{"formula": "Ge3Si3N8", "sg": "R3, rhombohedral", "xc": "mBJ", "remark": "doubtful", "orientationally averaged effective hole mass (harmonic average) [m_e]": 1.721}
{"formula": "ZnInAlO4", "sg": "Imma, orthorhombic", "xc": "r2SCAN", "remark": "doubtful", "orientationally averaged effective hole mass (harmonic average) [m_e]": 1.368}
{"formula": "Na2YAuCl6", "sg": "Fm-3m", "xc": "PBE", "orientationally averaged effective hole mass (harmonic average) [m_e]": 0.821}
{"formula": "HfSnSi2O8", "sg": "I-4m2", "case": "-1.5% uniaxial strain along [001], other dimensions held", "xc": "PBEsol", "orientationally averaged effective hole mass (harmonic average) [m_e]": 2.201, "strain energy [meV/atom]": 3.789, "tension-positive uniaxial stress [GPa]": -7.328}
{"formula": "Be2Zn2S3Se", "sg": "P3m1, trigonal", "xc": "PBE", "orientationally averaged effective hole mass (harmonic average) [m_e]": 0.412, "shear modulus (VRH average) [GPa]": 38.80, "polycrystalline Young's modulus (Hill) [GPa]": 99.07, "elastic tensor component C11 [GPa]": 123.3, "elastic tensor component C12 [GPa]": 48.57}
{"formula": "LaGaSc2O6", "sg": "R3, rhombohedral", "case": "-3.6% (10-10) biaxial strain, out-of-plane dimension fixed", "xc": "PBE", "orientationally averaged effective hole mass (harmonic average) [m_e]": 1.721, "average in-plane normal stress (+ tensile, − compressive) [GPa]": -14.03}
{"formula": "wurtzite CdS", "sg": "P63mc", "case": "+2.4% biaxial strain in the (11-20) plane", "xc": "PBEsol", "orientationally averaged effective hole mass (harmonic average) [m_e]": 0.304, "strain energy [meV/atom]": 6.894, "average in-plane normal stress (+ tensile, − compressive) [GPa]": 2.025, "experiment": "unstrained CdS (wurtzite, P63mc): hole mass = 0.8 m_e"}
{"formula": "Ruddlesden-Popper Sr2SnO4", "sg": "I4/mmm", "case": "-2% biaxial strain in the (001) plane", "xc": "r2SCAN", "orientationally averaged effective hole mass (harmonic average) [m_e]": 1.360, "strain energy [meV/atom]": 9.959, "average in-plane normal stress (+ tensile, − compressive) [GPa]": -5.320}
{"formula": "AlNbO4", "sg": "P-4m2, tetragonal", "xc": "r2SCAN", "remark": "doubtful", "orientationally averaged effective hole mass (harmonic average) [m_e]": 1.072}
{"formula": "KSrCO3F", "sg": "P-6m2, hexagonal", "case": "+2% (0001) biaxial strain, out-of-plane dimension fixed", "xc": "GLLB-SC", "remark": "doubtful", "orientationally averaged effective hole mass (harmonic average) [m_e]": 2.769}
{"formula": "Li2GeWO6", "sg": "P4/m, tetragonal", "xc": "r2SCAN", "remark": "doubtful", "orientationally averaged effective hole mass (harmonic average) [m_e]": 2.027}
{"formula": "antifluorite K2Te", "xc": "AM05", "remark": "doubtful", "orientationally averaged effective hole mass (harmonic average) [m_e]": 2.598}
{"formula": "macedonite (PbTiO3)", "xc": "AM05", "remark": "doubtful: it relaxed to a cell whose proportions differ from the given one's by over 8%", "orientationally averaged effective hole mass (harmonic average) [m_e]": 0.524}
{"formula": "SrAl2ZrO6", "sg": "P4/mmm", "case": "at 6 GPa", "xc": "r2SCAN", "orientationally averaged effective hole mass (harmonic average) [m_e]": 0.805}
{"formula": "CdSnO2", "sg": "Imma, orthorhombic", "xc": "r²SCAN+rVV10", "remark": "doubtful", "orientationally averaged effective hole mass (harmonic average) [m_e]": 0.429}
{"formula": "RbCdF3", "sg": "Pm-3m, cubic", "case": "-0.75% biaxial strain parallel to (110)", "xc": "RPBE", "remark": "doubtful", "orientationally averaged effective hole mass (harmonic average) [m_e]": 1.037}
{"formula": "HfPtS2Se2", "case": "sheet", "xc": "r2SCAN", "orientationally averaged effective hole mass (harmonic average) [m_e]": 0.359}
{"formula": "Ga3PAs2", "sg": "P3m1, trigonal", "case": "sheared by +1.5% between the [0001] and [1-100] axes", "xc": "RPBE", "orientationally averaged effective hole mass (harmonic average) [m_e]": 0.111}
{"formula": "AlBN2", "sg": "P3m1, trigonal", "xc": "SCAN", "orientationally averaged effective hole mass (harmonic average) [m_e]": 0.784}
{"formula": "RbLuAsI", "sg": "R3m, rhombohedral", "case": "external pressure of 4 GPa", "xc": "PBEsol", "orientationally averaged effective hole mass (harmonic average) [m_e]": 0.687}
{"formula": "Na2La2Ti3O10", "sg": "I4/mmm", "case": "at 2 GPa", "xc": "PBEsol", "remark": "doubtful", "orientationally averaged effective hole mass (harmonic average) [m_e]": 1.573}
{"formula": "RbSO2F", "sg": "P21/m, monoclinic", "case": "+2% biaxial strain parallel to (001)", "xc": "PBEsol", "remark": "doubtful", "orientationally averaged effective hole mass (harmonic average) [m_e]": 4.445}
{"formula": "hexagonal K3Sb", "xc": "PBE+D3", "remark": "doubtful", "orientationally averaged effective hole mass (harmonic average) [m_e]": 1.454}
{"formula": "ScIn3Al2N6", "sg": "P3m1, trigonal", "xc": "LDA", "orientationally averaged effective hole mass (harmonic average) [m_e]": 0.562}